First-principles data

formula; system; functional; remark; Ti-C bond length of the adsorbed species [angstrom]; C-H bond length of the adsorbed species [angstrom]; max. Ti-Cl bond length (adsorbate) [angstrom]
Ti(CH3)Cl3/C54-TiSi2(111) (Si termination, Cl precoverage 10.3 nm⁻²); 1.36 nm² cell; rev-vdW-DF2; "the surface itself rearranges; the layer rearranges into a lower form than its reference; it may split as it lands; the layer has a lower arrangement that the search missed; may include a further rebuilding of the surface"; 2.04; 1.10; 2.20